Computed values

crystal; symmetry; case; method; result
Ag2Al4Cu; Imm2, #44; point defect Vac_{Al}[0] (next to 2 Ag and 10 Al), 35 atoms per supercell; DFT-r2SCAN; mean density of states in a window of roughly ±0.4 eV centred on EF 0.316 states/eV per atom
Nb2Te3; P2_1/m, #11; point defect Vac_{Te}[0] (3-fold site), 30 atoms per supercell; DFT-r2SCAN; mean density of states in a window of roughly ±0.4 eV centred on EF 0.523 states/eV per atom
BaMgAu2Ga; I-4m2; Ag substituting for Au, 1 in 10; DFT-PBEsol; mean density of states in a window of roughly ±0.4 eV centred on EF 0.535 states/eV per atom
As2CuLu; P4/nmm, #129; point defect Au_{Cu}, 1 out of 8; r2SCAN+rVV10; mean density of states in a window of roughly ±0.4 eV centred on EF 0.228 states/eV per atom
P2SSc6Te3; P-1, #2; point defect N_{P}, 1 out of 6; DFT-PBEsol; mean density of states in a window of roughly ±0.4 eV centred on EF 0.421 states/eV per atom
Ni3Se4V; P-43m, #215; point defect Pt_{Ni}, 1 out of 12; BEEF-vdW; mean density of states in a window of roughly ±0.4 eV centred on EF 0.848 states/eV per atom
Ir4Sn3Sr2Zn; P-4m2, #115; -; mTASK; mean density of states in a window of roughly ±0.4 eV centred on EF 0.355 states/eV per atom
hcp Cd; P63/mmc; neutral C interstitial, 36-atom cell; DFT (LDA); mean density of states in a window of roughly ±0.4 eV centred on EF 0.319 states/eV per atom
W2Al3Ge; Amm2; -; DFT-HSE06; mean density of states in a window of roughly ±0.4 eV centred on EF 0.480 states/eV per atom
L12 ScAl3; Pm-3m; neutral Sc-on-Al antisite, 32-atom cell; DFT-PBEsol; mean density of states in a window of roughly ±0.4 eV centred on EF 0.385 states/eV per atom
AlB2-type magnesium diboride; P6/mmm, #191; point defect C_{B}, 1 out of 48; r2SCAN+rVV10; mean density of states in a window of roughly ±0.4 eV centred on EF 0.205 states/eV per atom
BaCa2Zn11; Immm, #71; -; DFT-r2SCAN; "mean density of states in a window of roughly ±0.4 eV centred on EF 0.329 states/eV per atom; G_Hill 26.42 GPa; polycrystalline Young's modulus (Hill) 68.80 GPa; maximum phonon frequency at Γ (simulation cell) 225.5 cm-1; VRH Poisson's ratio 0.302; longitudinal acoustic velocity (polycrystalline average) 3.983 km s⁻¹"